DFT results

Br$_{3}$GeIn(10$\bar{1}$1) slab (space group R$\bar{3}$, rhombohedral), slab thickness = 12.2 Å | v2-sregTM | valence band maximum below the vacuum level 5.31 eV